Calculations on Ti4ZnIn3 (P4/mmm) with DFT-PBEsol yield a crystal density of 7.12 g/cm^3, a signed distance to the hull of all other phases (positive above) of 7 meV/atom and a density of states at the Fermi level of 0.95 per eV per atom.
Calculations on Ag2CdSiTe2Se2 (P1) with DFT-r2SCAN yield a magnetization M of 0.00 Bohr magnetons per atom.
With DFT-r2SCAN, we obtain for Y6IrO12 (R-3) a crystal density of 5.94 g/cm^3, a signed distance to the hull of all other phases (positive above) of -24 meV/atom and a cohesive energy of 6.71 eV/atom.
With ensemble Monte Carlo (on r²SCAN's valleys corrected by HSE06), we obtain for ZrSnO4 (Cmmm) a (v_peak − v_d(2E_peak))/v_peak for electrons of 16 %, an electron v_d,max of 2.132 10⁷ cm/s, an electric field to reach 90% of the maximum electron drift velocity of 440 kV/cm, a μ_e along the field (Monte Carlo) of 210 cm2/V·s, an ensemble-averaged electron energy at a field strength of 100 kV/cm of 0.055 eV and a transient electron drift velocity averaged over the initial 50 nm at 100 kV/cm of 1.02 10⁷ cm/s.
Calculations on Sr2CuGa (R3m) with optB86b-vdW yield a magnetization M of 0.00 Bohr magnetons per atom.
Calculations on a (312) slab of MnCo2Al4 (P4/mmm) with DFT-r2SCAN yield a work function Φ of 4.27 eV.
Calculations on Zr3Ir (I-42m) with DFT-r2SCAN yield a crystal density of 9.30 g/cm^3, a signed distance to the hull of all other phases (positive above) of 1 meV/atom, a cohesive energy of 6.62 eV/atom and a density of states at the Fermi level of 1.00 per eV per atom.
With DFT-r2SCAN, we obtain for V6C2N (P-31m) a crystal density of 5.98 g/cm^3, a signed distance to the hull of all other phases (positive above) of -2 meV/atom, a cohesive energy of 6.09 eV/atom and a density of states at the Fermi level of 0.46 per eV per atom.
With DFT-HSE06, we obtain for TiSn9O20 (C2/m) a crystal density of 6.71 g/cm^3 and a signed distance to the hull of all other phases (positive above) of 13 meV/atom.
Calculations on melilite-type Ba2CuGe2O7 with r²SCAN+U yield an incompressibility of 83 GPa.
With r²SCAN+rVV10, we obtain for the (130) surface of Ca3Bi2O (Cmcm) a work function Φ of 3.83 eV.
Calculations on YMg2In3 (P4/mmm) (spin-orbit: if heavy) with DFT-r2SCAN yield a logarithmic moment ω_log of the Eliashberg spectral function at the r2SCAN level, after any spin-orbit correction of 11.5 meV, a clean-limit λ_L (r2SCAN, SOC-corrected where applicable) of 50 nm, a ξ_clean (r²SCAN, incl. spin-orbit coupling correction, if any) of 4259 nm and a λ⟨ω²⟩ (r2SCAN, with any SOC correction) of 85 meV².